DFT results

r2SCAN predicts that ordered Hg0.2Zn0.8Se0.6Te0.4 (#5) has a volume per atom of 26.2 Å3/atom.

r2SCAN+D3(BJ) gives a neutral missing In atom (VIn) (site 1 of 4) in ordered In0.8Al0.2P0.8Sb0.2 (#8) (30-atom cell) (remark: doubtful: the moment doesn't fit the electron count, so bands are partly filled on this k-mesh) a net μ_spin per cell of 1.667 μB and a highest spin moment of any atom of 0.249 μB.

HSE06 predicts that the (110) surface of K2PdF4 (potassium tetrafluoropalladate(II)) (#12) (15.0 Å film) has a computed Eg^dir of 4.237 eV.

LDA gives substitutional Ru on the Ir site (RuIr) (12-fold site) in GeIr3 (#140) (16.7% Ru) an electronic DOS in a window of about ±0.4 eV centered on the Fermi energy of 0.886 states/eV per atom.

MACE-MPA-0 (machine-learned potential) predicts that NiRh2Zn3 (#164) has a B0 of 158 GPa.

HSE06 predicts that Li2NiO2 (P-3m1) has a net spin moment of 0.40 μ_B/atom.

MS-B86bl gives substitutional Cr on the Nb site (CrNb) in cubic niobium-tin (1 in 24) an electronic DOS in a window of about ±0.4 eV centered on the Fermi energy of 1.044 states/eV per atom, a spin polarisation in the vicinity of the Fermi level of -8.26 %, a net μ_spin per cell of 3.441 μB and a highest spin moment of any atom of 2.415 μB.

SOGGA gives a neutral missing In atom (VIn) in AgInNi4 (#216) (24-atom cell, from the pure elements) (remark: not the ground state; doubtful: it includes the strain energy of another functional's geometry) a defect formation enthalpy ΔHf of 3.19 eV.